Computed values

Crystal	System	Functional	Intensity-weighted band center in the harmonic approximation [1/cm]
H-covered Si(001)-2×1	band of the twist of SiH2 bonded to two Si (2 modes per cell) at the reacting site before the step H* + H* → H2(g) (with one atom from each of two neighbouring top atoms that aren't dimerised (SiH-H and SiH-H); each site atom also has an outer H), 2.4 nm² cell	rev-vdW-DF2	581